Simulation summary

C5H13ClN2O2S (space group P2_1/m) by r²SCAN+rVV10 shifted to the HSE06 gap -> n at 589 nm along the indicatrix axis 51° from the crystallographic c axis 1.64, n (E ∥ b, λ = 589 nm) 1.66, refractive index at 589 nm for light polarized at 39° to a 1.66
Pb2MgO5 (space group Cmcm) by r²SCAN shifted to the HSE06 gap -> refractive index along the a axis at 589 nm 2.48, n (E ∥ b, λ = 589 nm) 2.43, index of refraction along c at a wavelength of 589 nm 2.51
Cs4ScNp3S8 (space group R-3m) by r²SCAN+rVV10 shifted to the HSE06 gap -> real part of the refractive index at 589 nm with the electric field perpendicular to c 2.84, index of refraction along c at a wavelength of 589 nm 2.29
C30H34Co2N4O8 (space group P-1) by r²SCAN+rVV10 shifted to the HSE06 gap -> index of refraction at 40° to the b-axis for a wavelength of 589 nm 1.61, refractive index at 589 nm for light polarized at 27° to a 1.72, n at 589 nm along the indicatrix axis 44° from the crystallographic c axis 1.80
BiAu2Cs4As (space group Amm2) by r²SCAN+rVV10 shifted to the HSE06 gap -> refractive index along the a axis at 589 nm 3.87, n (E ∥ b, λ = 589 nm) 2.50, index of refraction along c at a wavelength of 589 nm 3.53
TlNa4Br5 (space group Immm) by r²SCAN+rVV10 shifted to the HSE06 gap -> refractive index along the a axis at 589 nm 1.85, n (E ∥ b, λ = 589 nm) 1.93, index of refraction along c at a wavelength of 589 nm 1.87
NbRbCsI6 (space group C2) by r²SCAN+rVV10 shifted to the HSE06 gap -> n (λ = 589 nm, E nearly ⊥ ab) 2.28, n (E ∥ b, λ = 589 nm) 2.69, refractive index at 589 nm for light polarized at 4° to a 2.75
NiSnF6·6H2O (space group R-3) by r²SCAN+U+rVV10 shifted to the HSE06 gap -> real part of the refractive index at 589 nm with the electric field perpendicular to c 1.42, index of refraction along c at a wavelength of 589 nm 1.44